Calculated properties

tantalum vanadium carbide Ta<sub>2</sub>VC<sub>3</sub> (Immm), (001) slab, t<sub>film</sub> = 14.0 Å by PBE -> avg. NN distance r<sub>NN</sub> 2.143 Å, slab thickness between the outermost nuclei 12.39 Å, closest atom–atom distance 2.073 Å
MgGeN<sub>2</sub> (P3m1) by PBE -> formation energy from the elements -0.3 eV/atom
YSc3B8 (P6/mmm), neutral Sc vacancy, 24-atom cell by rSCAN -> density of states N(E) averaged over approximately E<sub>F</sub> ± 0.4 eV 0.237 states/eV per atom
gallium aluminum oxide Ga<sub>3</sub>AlO<sub>6</sub> (R3) by PBEsol -> formation energy from the elements -2.3 eV/atom
Si<sub>2</sub>CGe (R3m), neutral carbon-on-silicon antisite defect (CSi) (next to 1 C), relative to the pure elements, supercell of 28 atoms by PET-MAD-S 1.6 (machine-learned potential) -> defect formation enthalpy ΔH<sub>f</sub> 0.2 eV
α-SnO, neutral tin self-interstitial (Sn<sub>i</sub>), cell size N<sub>atoms</sub> = 32 by r2SCAN+rVV10 -> density of states N(E) averaged over approximately E<sub>F</sub> ± 0.4 eV 0.158 states/eV per atom
Cd3SSe2 (I-4m2), (100) surface, 4.3 Å film by HSE06@PBE -> VBM depth below vacuum 6.3 eV
zirconium tantalum carbide ZrTa<sub>3</sub>C<sub>4</sub> (Pm-3m) by r2SCAN+D3(BJ)-ATM -> formation energy from the elements -0.8 eV/atom
HgCdSSe (R3m), (11-20) slab, t<sub>film</sub> = 4.2 Å by PBEsol -> electron affinity (EA) 4.1 eV
vanadium tin sulfide VSnS<sub>4</sub> (C2/m) by HSE06 -> net spin moment 0.2 Bohr magnetons per atom
PtCs<sub>2</sub>Cl<sub>3</sub>I<sub>3</sub> (R3m), (11-20) slab, t<sub>film</sub> = 4.0 Å by PBE -> avg. NN distance r<sub>NN</sub> 2.723 Å, slab thickness between the outermost nuclei 3.850 Å, closest atom–atom distance 2.396 Å
ZnSiN<sub>2</sub> (P3m1), (11-20) slab, t<sub>film</sub> = 7.7 Å by PBE0@PBE -> VBM depth below vacuum 6.6 eV
PdSeS (P2<sub>1</sub>2<sub>1</sub>2<sub>1</sub>), neutral vacancy on the sulfur sublattice (VS), relative to the pure elements, supercell of 24 atoms by PBE (remark: doubtful: it includes the strain energy of another functional's geometry) -> defect formation enthalpy ΔH<sub>f</sub> 1.2 eV
tungsten molybdenum oxide WMoO<sub>6</sub> (Pmn2<sub>1</sub>), 2D sheet, 2 ML by r2SCAN -> theoretical direct band gap 2.565 eV
HfTiO4 (I-4m2), (100) surface, 7.8 Å film by PBEsol+U -> VBM depth below vacuum 6.7 eV
titanium nitride TiN, lead at the titanium position (PbTi), 1 out of 16 by PBE -> substitution energy 9.0 eV
sodium mercury oxide Na<sub>2</sub>HgO<sub>2</sub> (I4/mmm), (110) slab, t<sub>film</sub> = 9.8 Å by vdW-DF-cx -> VBM depth below vacuum 4.5 eV
WSBr (F-43m), (001) slab, t<sub>film</sub> = 5.0 Å by HSE06@PBE -> theoretical direct band gap 1.091 eV
indium aluminum nitride InAlN<sub>2</sub> (R-3m), neutral interstitial oxygen (O<sub>i</sub>), biaxially strained by -0.5% in the (0001) plane (ordered-cell indices), supercell of 28 atoms, chemical potentials of the pure elements by MACE-MPA-0 (machine-learned potential) -> defect formation enthalpy ΔH<sub>f</sub> 1.2 eV
nantokite (CuCl), (110) slab, t<sub>film</sub> = 9.4 Å by PBEsol -> theoretical direct band gap 1.097 eV; vs observed: bulk CuCl (F-43m): band gap 3.31 eV
6R-PbI2 (R-3m), sheet, 2 layers by HSE06@PBE -> electron affinity (EA) 3.6 eV
Ga<sub>2</sub>TeSe (P3m1), 2D sheet, 2 ML by PBEsol+D3(BJ) (remark: doubtful) -> electron affinity (EA) 4.3 eV
InBP2 (R3m), (11-20) surface, 5.5 Å film by PBEsol (remark: doubtful: it includes the strain energy of another functional's geometry) -> surface energy σ 0.2 J m-2
thorium cerium oxide Th<sub>2</sub>CeO<sub>6</sub> (Immm), neutral vacancy on the thorium sublattice (VTh), cell size N<sub>atoms</sub> = 36 by PBEsol -> average outward relaxation of the first-neighbor shell around the defect 0.155 Å, maximum displacement of a host atom from its unrelaxed position 0.163 Å